Crystal, Space group, System, Functional, Result, expt.
rhombohedral V2Mo5S13, "R3, rhombohedral", -, r2SCAN meta-GGA, mass density 4.61 g/cm^3; energy of cohesion 4.80 eV/atom, -
hexagonal close-packed Y, -, no spin, r2SCAN meta-GGA, mass density 4.41 g/cm^3; energy of cohesion 4.08 eV/atom; electronic density of states at the Fermi level N(EF) 1.82 per eV per atom, "Y (P63/mmc): density = 4469 kg/m³ (293 K), cohesive energy = 422 kJ/mol (sublimation enthalpy)"
cubic NePt3O4, "Pm-3n, cubic", no spin, r2SCAN+rVV10, mass density 12.49 g/cm^3; energy of cohesion 4.16 eV/atom; electronic density of states at the Fermi level N(EF) 0.537 per eV per atom, -
orthorhombic TiSnO4, "Cmmm, orthorhombic", -, r2SCAN+rVV10, mass density 5.71 g/cm^3; energy relative to competing phases 22 meV atom⁻¹; energy of cohesion 5.94 eV/atom, -
Ge8H, R-3m, no spin, r2SCAN meta-GGA, mass density 4.89 g/cm^3; energy of cohesion 3.53 eV/atom; electronic density of states at the Fermi level N(EF) 0.287 per eV per atom, -
orthorhombic PrRh2B2, "Fddd, orthorhombic", -, r2SCAN meta-GGA, mass density 8.21 g/cm^3; energy relative to competing phases -17 meV atom⁻¹; electronic density of states at the Fermi level N(EF) 0.39 per eV per atom, -
La5I, P-3m1, -, r2SCAN meta-GGA, mass density 5.98 g/cm^3; energy of cohesion 3.87 eV/atom, -
ThURhPt3, P-4m2, -, r2SCAN meta-GGA, mass density 15.99 g/cm^3; energy relative to competing phases 12 meV atom⁻¹; energy of cohesion 6.71 eV/atom; electronic density of states at the Fermi level N(EF) 0.59 per eV per atom, -
rhombohedral HfNH, "R-3m, rhombohedral", -, r2SCAN+rVV10, mass density 10.20 g/cm^3; energy of cohesion 5.90 eV/atom, -
Th3Pd4Cu4, Immm, -, DFT (PBEsol), mass density 11.29 g/cm^3; electronic density of states at the Fermi level N(EF) 0.56 per eV per atom, -
orthorhombic LaWN3, "Ima2, orthorhombic", -, r2SCAN meta-GGA, mass density 9.35 g/cm^3; energy relative to competing phases -92 meV atom⁻¹; energy of cohesion 6.47 eV/atom, -
monoclinic Rb2SrHgF6, "P2_1/c, monoclinic", -, DFT-LDA, mass density 5.34 g/cm^3, -
HfBePb, Cmcm, -, r2SCAN+rVV10, mass density 11.80 g/cm^3; energy relative to competing phases 92 meV atom⁻¹; energy of cohesion 4.66 eV/atom; electronic density of states at the Fermi level N(EF) 0.35 per eV per atom, -
orthorhombic MgGe14MoO32, "Cmmm, orthorhombic", -, r2SCAN+rVV10, mass density 6.04 g/cm^3; energy relative to competing phases 25 meV atom⁻¹; energy of cohesion 5.20 eV/atom, -
orthorhombic Tm3Cu4Ge4, "Immm, orthorhombic", -, r2SCAN meta-GGA, mass density 9.41 g/cm^3; energy relative to competing phases -36 meV atom⁻¹; electronic density of states at the Fermi level N(EF) 0.19 per eV per atom, -
tetragonal Y2Cu2In, "P4/mbm, tetragonal", -, r2SCAN meta-GGA, mass density 6.61 g/cm^3; energy of cohesion 4.12 eV/atom; electronic density of states at the Fermi level N(EF) 0.80 per eV per atom, -